crystal	symmetry	theory	result	experiment
CuCl	Fm-3m	HSE06	calculated electronic band gap 2.33 eV	CuCl (F-43m): band gap 3.3 eV (approximate)
SrBiO2Cl	P4/mmm	r²SCAN+rVV10	density 6.18 g/cc; decomposition energy (negative if stable) 100 meV/atom; atomisation energy per atom 4.50 eV per atom	-
Cd<sub>3</sub>TeO<sub>6</sub>	No. 14	r²SCAN	ε<sub>elec</sub> from r2SCAN 4.47	-
ZnBe<sub>4</sub>S<sub>5</sub>	No. 4	AMSET (r²SCAN's bands fitted to HSE06's, with spin-orbit coupling)	S (AMSET, p = 10¹⁹ cm⁻³, T = 300 K) 317 μV/K; polar optical phonon scattering rate of holes in the pure crystal at 300 K 27.4 per ps; fraction of hole scattering due to polar phonons in the pure crystal at 300 K 84 %	-
LaAl<sub>2</sub>Ge<sub>2</sub>	No. 164	r²SCAN	heat of formation -0.55 eV per atom	-
IrCd<sub>5</sub>	No. 189	r²SCAN	net spin moment 0.00 μ_B/atom	-
Ac<sub>2</sub>Br<sub>5</sub>Cl	No. 38	r²SCAN+rVV10	density 5.80 g/cc; decomposition energy (negative if stable) 41 meV/atom; atomisation energy per atom 4.50 eV per atom	-
Li<sub>3</sub>Pd<sub>2</sub>Pt	No. 189	r²SCAN	heat of formation -0.49 eV per atom	-